DFT results

## Ga3CuAgNi3 [Pmm2]
TASK results
electronic DOS in a window of about ±0.2 eV centered on the Fermi energy: 0.442 states/eV per atom

## δ-Sb2Te, shear strain of +4.5% between the [11-20] and [1-100] directions
HSE06+D3(BJ) results
electronic DOS in a window of about ±0.2 eV centered on the Fermi energy: 0.091 states/eV per atom
strain energy: 6.819 meV atom⁻¹
stress in shear: 1.665 GPa

## AlMn3B4 [Pmmm], (001)-plane biaxial strain: +2%
TM results
electronic DOS in a window of about ±0.2 eV centered on the Fermi energy: 0.406 states/eV per atom
spin polarisation of the electronic states near the Fermi level: 25.46 %
maximum local spin moment: 1.781 μ_B

## AlCu2Pt2Co [Fmm2], pressure: 12 GPa
r²SCAN results
remark: doubtful: the cells may be in different spin or electronic states, so their differences needn't come from the stated change
electronic DOS in a window of about ±0.2 eV centered on the Fermi energy: 0.629 states/eV per atom
spin polarisation of the electronic states near the Fermi level: -17.48 %
maximum local spin moment: 1.757 μ_B